Computed values

Compound & Symmetry & Theory & V/N [Å3/atom] \\
\hline
RaHfN2 & P4/nmm & r2SCAN & 19 \\